When a free-standing (101) film of 4 cation layers cut from anatase (I41/amd) TiO2 (2×1 cell, with 2 × (O added as a peroxide) on each face per 39 Å² cell) is calculated with r2SCAN+rVV10 (remark: not checked against measurements), the surface stress along the cell's 7.55 Å edge (positive if tensile) is 0.37 N/m, the surface stress perpendicular to the cell's 7.55 Å edge (positive if tensile) is -0.53 N/m and the magnitude of the shear surface stress along the cell's 7.55 Å edge is 0.00 N/m.